DFT results

unsupported 5-cation-layer HfO2 (211) slab cleaved from the antipolar Pbca phase, indexed using lattice parameters 10.0, 5.2 and 5.0 Å, applied biaxial strain of +3%, nothing adsorbed | r²SCAN+rVV10 (remark: not checked against measurements; the k-mesh can miss a band edge) | IP (surface with the higher vacuum level) 6.97 eV | surface ionization potential on the side where the vacuum level lies lower 6.26 eV | depth of the conduction band minimum below the higher of the two surface vacuum levels 2.99 eV | electron affinity of the surface with the lower vacuum level 2.28 eV | computed energy band gap (counting any surface states) 3.98 eV